First-principles data

Rb3Os2Br9 (P63/mmc) / r²SCAN+rVV10 / mean net atomic charge of Rb from Bader analysis: 0.86 e / mean net atomic charge of Os from Bader analysis: 0.87 e / mean net atomic charge of Br from Bader analysis: -0.48 e
Ca₄AgGa (P4/mmm, no. 123) / r²SCAN / average interband contribution to Im(ε) in the 800–2500 nm range: 25